Calculated properties

Crystal	Symmetry	Functional	Result
Y2MnAgC	P4/mmm	r²SCAN	log moment slope with log volume 0.73; hydrostatic bulk modulus 92.1 GPa
BaZnO2	R-3m	r²SCAN	energy above hull 155 meV/atom; cohesive energy 4.40 eV/atom; density 4.39 g/cm³
HfNbBi	C2/m	r²SCAN	unscreened plasma energy of free electrons 3.47 eV; least unscreened plasma energy over polarisations 2.18 eV; lowest plasmon 18.00 eV; sunlight absorbed by an opaque piece 48 %; daylight through a 10 nm film 21 %; width of hyperbolic range 0.00 eV
Y3Zn4Ga2	C2/m	r²SCAN	interband ε2 (0.5 eV) 65; interband ε2 (0.75 eV) 30; interband ε2 (1 eV) 16; interband ε2 (1.25 eV) 21; interband ε2 (1.5 eV) 21; interband ε2 (2 eV) 10